Q: What does HSE12s give for a (101) thin film of FePdPt$_4$ (approx. thickness 11 Å, Ni instead of the outermost Pt) (remark: doubtful)?
A: The work function Φ is 4.25 eV.

Q: What does DFT-PBEsol give for the (11-20) surface of CoPdNi2 in R3m (5.1 Å film)?
A: The density of states N(E) averaged over approximately E$_F$ ± 0.2 eV is 1.426 states/eV per atom, the spin polarization near the Fermi level is -75.14 % and the maximum spin magnetic moment on a single atom is 1.978 μB.

Q: What does HISS give for the (100) surface of Fe$_7$Mn in I4/mmm, tetragonal (5.9 Å thick)?
A: The density of states N(E) averaged over approximately E$_F$ ± 0.2 eV is 0.222 states/eV per atom, the spin polarization near the Fermi level is -3.56 % and the maximum spin magnetic moment on a single atom is 4.027 μB.

Task: estimate the DFT-r2SCAN result for Ag$_8$F$_{27}$Ga$_4$Mg$_4$O in Pm, monoclinic.
Answer: maximum spin magnetic moment on a single atom 0.352 μB

Q: What does SOGGA give for a neutral Mg monovacancy ($\mathrm{V_{Mg}}$) in Mg$_2$TiZr$_2$ in I4/mmm, tetragonal (65-atom host supercell)?
A: The density of states N(E) averaged over approximately E$_F$ ± 0.4 eV is 0.806 states/eV per atom.

Task: estimate the DFT (LDA) result for Ga-site Si ($\mathrm{Si_{Ga}}$) (11-fold site) in Ga$_4$Mg$_7$ in P$\bar{6}$m2, hexagonal (1 of 12 replaced) (remark: doubtful: the cell isn't fully relaxed).
Answer: density of states N(E) averaged over approximately E$_F$ ± 0.4 eV 0.298 states/eV per atom

Task: estimate the r²SCAN+D3(BJ) result for As$_2$OS$_2$ in C2/m, monoclinic.
Answer: calculated E$_g$ 1.64 eV

Q: What does OFR2 give for Pd-site Hf ($\mathrm{Hf_{Pd}}$) (next to 9 Pd and 5 Ti) in Pd$_5$Ti$_3$ in P4/mmm, tetragonal (1 of 20 replaced)?
A: The density of states N(E) averaged over approximately E$_F$ ± 0.4 eV is 0.882 states/eV per atom.

Task: estimate the DFT-PBEsol result for the (11-20) surface of RuO3 in P6322 (11.8 Å film).
Answer: work function Φ 6.60 eV

Q: What does WC give for rock-salt HfN in Fm$\bar{3}$m, cubic?
A: The density of states N(E) averaged over approximately E$_F$ ± 0.4 eV is 0.300 states/eV per atom.

Q: What does TM give for a neutral As monovacancy ($\mathrm{V_{As}}$) (site 5 of 8) in ordered In$_{0.625}$Ga$_{0.375}$As in Pm, monoclinic (32-atom host supercell) (remark: doubtful)?
A: The net spin magnetisation per cell is 0.407 μB and the maximum spin magnetic moment on a single atom is 0.049 μB.

Q: What does r²SCAN+rVV10 give for a neutral La monovacancy ($\mathrm{V_{La}}$) in Fe$_2$KLaO$_6$ in P4/mmm, tetragonal (40-atom host supercell)?
A: The density of states N(E) averaged over approximately E$_F$ ± 0.4 eV is 0.247 states/eV per atom, the spin polarization near the Fermi level is -8.69 % and the maximum spin magnetic moment on a single atom is 3.118 μB.